{"compound": "HfZr12Bi3", "space_group": "Pmmm", "method": "DFT (r2SCAN)", "N_5d(EF) of Hf in states/(eV·Hf atom)": 0.97, "N_4d(EF) of Zr in states/(eV·Zr atom)": 1.30, "N_6s(EF) of Bi in states/(eV·Bi atom)": 0.028, "N_6p(EF) of Bi in states/(eV·Bi atom)": 0.21}
{"compound": "Hf₂GeN", "space_group": "P6₃/mmc", "method": "DFT (r2SCAN)", "second-order elastic constant C11 [GPa]": 261, "second-order elastic constant C12 [GPa]": 117, "second-order elastic constant C13 [GPa]": 147, "second-order elastic constant C33 [GPa]": 293, "second-order elastic constant C44 [GPa]": 131}